Calculated properties

isolated Cu adatom on W(110) with 25% In in the top layer by r2SCAN+rVV10 (remark: the added element's arrangement is assumed) → distance to the closest W atom at the energetically most favorable site 2.55 Å, height above the topmost atom of the clean surface at the most stable adsorption site 1.12 Å, atoms-in-molecules (AIM) charge at the lowest-energy site -0.27 e, Hirshfeld spin moment (absolute value) of the adsorbed atom at its global-minimum adsorption site 0.00 μ_B